DFT results

crystal  symmetry  case  functional  remark  result
ordered Zr0.5Ti0.5Si  Pmn21  (100) face, 3.7 Å thick film  LDA  -  density of states within about 0.2 eV of the Fermi energy 0.775 states/eV per atom
AuCu  P-6m2  -  PBEsol  -  density of states within about 0.2 eV of the Fermi energy 0.309 states/eV per atom; average v_F 11.02 10⁵ m/s
lautite (CuAsS)  Pnma  (010) surface, 3.8 Å film  PBE  -  density of states within about 0.2 eV of the Fermi energy 0.177 states/eV per atom
epsilon-SnCu3  Pmmn  (100) face, 4.3 Å thick film  PBE  doubtful  density of states within about 0.2 eV of the Fermi energy 0.459 states/eV per atom
ScY  P-6m2  (11-20) face, 13.8 Å thick film  PBE  -  density of states within about 0.2 eV of the Fermi energy 1.925 states/eV per atom
hcp Ag  P63/mmc  (0001) surface, 16.4 Å film  SCC-DFTB (tight binding)  -  density of states within about 0.2 eV of the Fermi energy 0.345 states/eV per atom
AlCuPBr  R3m  2D sheet, 2-layer slab  LDA  -  density of states within about 0.2 eV of the Fermi energy 0.484 states/eV per atom
C14 Zn2Mg  -  (10-10) face, 8.9 Å thick film  r2SCAN  doubtful  density of states within about 0.2 eV of the Fermi energy 0.283 states/eV per atom
PdPtGe2  Pmc21  -  WC  -  density of states within about 0.2 eV of the Fermi energy 0.262 states/eV per atom
FeNiRbAs2  I-4m2  (100) face, 5.7 Å thick film  LDA  doubtful  density of states within about 0.2 eV of the Fermi energy 0.969 states/eV per atom
FeCl2  P42/mnm  (100) surface, 5.9 Å film  LDA  not the ground state  density of states within about 0.2 eV of the Fermi energy 1.232 states/eV per atom; spin polarization ratio near the Fermi energy -100 %; largest on-site spin moment 3.514 μ_B
ordered W0.6Mo0.4  C2/m  (001) face, 14.9 Å thick film  PBEsol  -  density of states within about 0.2 eV of the Fermi energy 0.671 states/eV per atom
TaV  Cmmm  (100) surface, 9.6 Å film  SCAN  -  density of states within about 0.2 eV of the Fermi energy 1.027 states/eV per atom
NiAs-type PtSb  P63/mmc  (10-10) surface, 7.3 Å film  PBE  -  density of states within about 0.2 eV of the Fermi energy 0.743 states/eV per atom
ordered NbW0.5Mo0.5S4  Cm  2D sheet, 1L nanosheet  optB88-vdW  -  density of states within about 0.2 eV of the Fermi energy 0.483 states/eV per atom
hcp Co  P63/mmc  (10-10) surface, 8.6 Å film  PBE  -  density of states within about 0.2 eV of the Fermi energy 0.987 states/eV per atom; spin polarization ratio near the Fermi energy -70.11 %; largest on-site spin moment 1.843 μ_B
Pd2BiSb  P-6m2  (11-20) surface, 4.2 Å film  PBE  -  density of states within about 0.2 eV of the Fermi energy 0.575 states/eV per atom
ordered Zr0.5Ti0.5C  Pmmn  (010) face, 6.8 Å thick film  PBE  -  density of states within about 0.2 eV of the Fermi energy 0.187 states/eV per atom
RuMnLaSi2  I-4m2  (100) face, 8.1 Å thick film  PBEsol  -  density of states within about 0.2 eV of the Fermi energy 0.627 states/eV per atom; spin polarization ratio near the Fermi energy -0.73 %; largest on-site spin moment 3.108 μ_B
Bi2Se  P-3m1  (10-10) face, 10.8 Å thick film  r2SCAN+D3(BJ)-ATM  doubtful  density of states within about 0.2 eV of the Fermi energy 0.215 states/eV per atom
Ni2BaP2  I4/mmm  (101) face, 11.3 Å thick film  LDA  -  density of states within about 0.2 eV of the Fermi energy 0.682 states/eV per atom
PtCoSi4  R-3m  (11-20) face, 3.9 Å thick film  LDA  -  density of states within about 0.2 eV of the Fermi energy 0.445 states/eV per atom
FeCoB  Ima2  (010) surface, 10.1 Å film  PBE  -  density of states within about 0.2 eV of the Fermi energy 0.827 states/eV per atom; spin polarization ratio near the Fermi energy -44.10 %; largest on-site spin moment 2.563 μ_B
Nb3Mo4  C2/m  (100) surface, 10.1 Å film  PBE  -  density of states within about 0.2 eV of the Fermi energy 1.032 states/eV per atom
BiPbRh  Ima2  (010) face, 13.4 Å thick film  rev-vdW-DF2  -  density of states within about 0.2 eV of the Fermi energy 0.565 states/eV per atom
CdPb  P-6m2  (11-20) surface, 8.5 Å film  PW91  doubtful  density of states within about 0.2 eV of the Fermi energy 0.496 states/eV per atom
NbCu  P63/mmc  (10-10) surface, 3.4 Å film  PBE  -  density of states within about 0.2 eV of the Fermi energy 2.243 states/eV per atom
Ga  -  (0001) film, about 12 Å thick, with In for the outermost Ga  vdW-DF2  doubtful  density of states within about 0.2 eV of the Fermi energy 0.569 states/eV per atom
CaN2 (calcium diazenide)  I4/mmm  -  r2SCAN+D4  -  density of states within about 0.2 eV of the Fermi energy 0.426 states/eV per atom; average v_F 5.679 10⁵ m/s
rutile vanadium dioxide  P42/mnm  (100) face, 11.3 Å thick film  r2SCAN  -  density of states within about 0.2 eV of the Fermi energy 0.616 states/eV per atom
NiP2 (nickel diphosphide)  -  (001) slab, thickness ≈ 14 Å, Se substituted for the outermost P  PBEsol  -  density of states within about 0.2 eV of the Fermi energy 0.345 states/eV per atom
TiAl (titanium aluminide)  P-6m2  (11-20) face, 7.1 Å thick film  PBEsol  -  density of states within about 0.2 eV of the Fermi energy 0.910 states/eV per atom